DFT results

According to DFT (r2SCAN), a Ga atom (bonded to 5 O; 3.46 Å from the defect) at interstitial H (charge -1; as a hydroxyl; nearest metals Ga at 2.3 Å, Ga at 2.7 Å, Ga at 2.7 Å, Ga at 2.7 Å and In at 2.8 Å) in a-InGaO (In:Ga = 1:5) (remark: such values missed their lab check; a learned potential made the glass; metals trap two of the electrons, and in HSE06 such forms are almost never as stable as charge +1; includes a lasting rearrangement of the glass) has a ⁷¹Ga NMR quadrupolar coupling parameter C_Q of 25.4 MHz and a quadrupolar asymmetry of 0.50.
According to r2SCAN with semicore states, a Ga atom (bonded to 4 O at 1.82 to 1.90 Å) (the lower in coupling of 2 such) in amorphous Ga2O3 (defect-free, quenched sample 8) (remark: such values missed their lab check; a learned potential made the glass; the sign means little, as η is near 1) has a ⁷¹Ga NMR quadrupolar coupling parameter C_Q of -17.6 MHz.
According to HSE06 on r2SCAN geometries, a Ga atom (bonded to 4 O; 3.93 Å from the defect) at an O vacancy (charge +2; the missing O was bonded to 1 Ga and 2 Zn; nearest metals Zn at 2.0 Å, Ga at 2.0 Å, Zn at 2.2 Å, Ga at 3.2 Å and Zn at 3.2 Å) in a-GaZnO (Ga:Zn = 1:2) (remark: such values missed their lab check; a learned potential made the glass; includes a lasting rearrangement of the glass; the sign means little, as η is near 1) has a ⁷¹Ga NMR quadrupolar coupling parameter C_Q of 9.9 MHz.
At the LAK on r2SCAN geometries level, a Ga atom (bonded to 4 O; to 5 O without the defect; 2.54 Å from the defect) at an O vacancy with one H 2.3 Å away (charge -1; as H on metal; the missing O was bonded to 1 In, 2 Ga and 1 Zn; the metals nearest to the vacant site are Ga at 1.6 Å, In at 1.7 Å, Ga at 2.5 Å, Zn at 2.6 Å and In at 3.7 Å) in a-InGaZnO (In:Ga:Zn = 1:2:1) (remark: such values missed their lab check; a learned potential made the glass; metals trap two of the electrons, and in HSE06 such forms are almost never as stable as charge +1) shows a ⁷¹Ga NMR quadrupolar coupling parameter C_Q of -22.7 MHz.
According to HSE06 on r2SCAN geometries, a Ga atom (bonded to 5 O; 3.11 Å from the defect) at interstitial H (charge +1; as a hydroxyl; nearest metals Ga at 2.5 Å, Ga at 2.6 Å, Ga at 2.6 Å, Ga at 3.1 Å and Ga at 3.2 Å) in a-InGaZnO (In:Ga:Zn = 1:4:1) (remark: such values missed their lab check; a learned potential made the glass; the sign means little, as η is near 1) has a ⁷¹Ga NMR quadrupolar coupling parameter C_Q of 11.0 MHz.
According to LAK on r2SCAN geometries, a Ga atom (bonded to 6 O at 1.96 to 2.33 Å) in a-InGaO (In:Ga = 1:2) (defect-free, quenched sample 4) (remark: such values missed their lab check; a learned potential made the glass) has a ⁷¹Ga NMR quadrupolar coupling parameter C_Q of 12.2 MHz.
At the HSE06 on r2SCAN geometries level, a Ga atom (bonded to 4 O; 3.48 Å from the defect) at interstitial H (charge -1; as H on metal; nearest metals Ga at 1.6 Å, In at 2.5 Å, In at 2.8 Å, In at 3.0 Å and Ga at 3.2 Å) in a-InGaO (In:Ga = 2:1) (remark: such values missed their lab check; a learned potential made the glass; usually not the lowest form at this charge) shows a ⁷¹Ga NMR quadrupolar coupling parameter C_Q of -21.8 MHz.
According to LAK on r2SCAN geometries, a Ga atom (bonded to 4 O; 3.41 Å from the defect) at interstitial H (charge -1; as H on metal; nearest metals Zn at 1.6 Å, Zn at 1.6 Å, Ga at 2.7 Å, Ga at 3.0 Å and Ga at 3.4 Å) in a-GaZnO (Ga:Zn = 1:1) (remark: such values missed their lab check; a learned potential made the glass; usually not the lowest form at this charge; includes a lasting rearrangement of the glass; the sign means little, as η is near 1) has a ⁷¹Ga NMR quadrupolar coupling parameter C_Q of -5.6 MHz.